Within DFT (r2SCAN), O interstitial near the amorphous HfO2/amorphous Al2O3 interface (a-HfO2, 3.1 Å from interface 1, neighbours 2 Hf + 1 O at q = +2, 3 Hf at q = -2, EF = VBM of a-HfO2, μ from the O2 molecule) (remark: one site in one model; includes a wider rearrangement of the stack; the defect moves or rebonds away from this site; not converged with the cell's size; not checked against measurements) is found to have a formation energy (q = 0) of 0.43 eV and a formation energy (q = -1) of 1.25 eV.
Within r2SCAN ΔSCF on r2SCAN+rVV10 geometries, a C atom (in C4H10AlO; bonded to H, O and 2 C) of the adsorbed product of the step O-H* + AlMe2(OiPr) → O-AlMe(OiPr)* + CH4 on a-HfO2 (6.7 OH/nm²) (areal coverage of 0.84 per square nanometer) (remark: its lab check passed, but had no case like this; one small patch, and a learned potential made the glass; the product may have lower forms) is found to have an EB(C 1s) (adsorbate-free surface E_vac = 0, calibrated to one experimental line) of 291.09 eV.
atomic Br on TaSi2(10-12), Si termination, precovered by 7.9 Br per nm² (slab cell with a surface area of 1.53 nm²) was studied in optB88-vdW//rev-vdW-DF2 (remark: the same calculation in rev-vdW-DF2 missed its lab check on clean surfaces; the surface itself rearranges; the layer rearranges into a higher form than its reference, and a lower one may exist; an adsorbed state may be short-lived; the layer has a lower arrangement that the search missed; may include a further rebuilding of the surface), where its Ead (negative = bound) equals -1.63 eV and its ΔE_ads relative to the clean surface (positive = weaker adsorption) equals 1.49 eV.
Within r2SCAN with semicore states, an In atom (bonded to 6 O at 2.06 to 2.36 Å) in amorphous In-Ga oxide (In:Ga = 1:2) (defect-free, quenched sample 3) (remark: such values missed their lab check, which had only other elements; a learned potential made the glass) is found to have a nuclear quadrupole interaction constant C_Q(¹¹⁵In) of -299 MHz.